Calculated properties

excess oxygen atom in a-W2C, mean of the model structures / r2SCAN on a learned potential's geometries (remark: a learned potential made the glass; too high, as those sites weren't relaxed in DFT) / median energy of its other sites above the most stable: 2.57 eV